DFT results

Within r2SCAN+rVV10, tetragonal MgCdZn2Se4 [I-42m] is found to have a ⟨q_Bader⟩(Mg) of 1.64 e, a ⟨q_Bader⟩(Cd) of 0.80 e, a ⟨q_Bader⟩(Zn) of 0.84 e and a ⟨q_Bader⟩(Se) of -1.03 e.
KV2O4(SeO3) [Pnma] was studied in r2SCAN+U, where its ⟨q_Bader⟩(K) equals 0.90 e, its ⟨q_Bader⟩(V) equals 2.24 e, its ⟨q_Bader⟩(Se) equals 2.13 e and its ⟨q_Bader⟩(O) equals -1.07 e.